Calculated properties

Formula  Space group  System  Theory  Ionization energy [eV]
CsAg3S2  C2/m, no. 12  (100) slab, 7.3 Å film  r²SCAN  4.2